Computed values

Ge(111) with a monolayer of H (one on each outermost Ge atom), etch step (*Ge)GeF3 + H2O(g) → *GeH + GeF3(OH)(g) (H2O breaking the last Ge-Ge back bond), periodic slab with a lateral area of 1.25 nm² by HSE06-D3(BJ)//r²SCAN+rVV10 (remark: r2SCAN+rVV10 missed its lab check on barriers) → activation barrier (from the adsorbed state) 2.32 eV, transition-state energy (relative to the separated reactants) 2.05 eV, reverse barrier (from the adsorbed products) 1.55 eV, overall barrier (largest rise from any state to a later one, desorption included) 2.32 eV
substitutional Mo on the Al site near the interface of amorphous Al2O3 on monolayer MoS2, 2.0 Å from interface 1 in a-Al2O3, coordinated by 4 O by HSE06+D3(BJ) (remark: one site in one model; the glass itself may hold the carrier; includes a wider rearrangement of the stack; the defect moves or rebonds away from this site; not converged with the cell's size; an unsure charge correction; this method missed its lab check) → transition level above valence band of monolayer MoS2 (+3/+2) 0.40 eV, transition level below conduction band of monolayer MoS2 (+3/+2) 1.72 eV, transition level above valence band of amorphous Al2O3 (+3/+2) 1.03 eV, transition level below conduction band of amorphous Al2O3 (+3/+2) 4.41 eV
amorphous Ga-Zn oxide (Ga:Zn = 1:2), O atom (bonded to 1 Ga and 2 Zn at 1.82 to 1.92 Å), defect-free, quenched sample 7 by HSE06 on r²SCAN geometries (remark: such values missed their lab check; a learned potential made the glass) → quadrupole coupling C_Q of ¹⁷O 5.87 MHz
an O vacancy near the interface of amorphous La2O3 on amorphous SiO2, 0.3 Å into the amorphous SiO2 from interface 1, at a site bonded to 2 La + 1 Si, Fermi level at the VBM of amorphous La2O3, against O2 molecules by HSE06 (remark: one site in one model; not converged with the cell's size; not checked against measurements) → formation energy (charge +2) 0.79 eV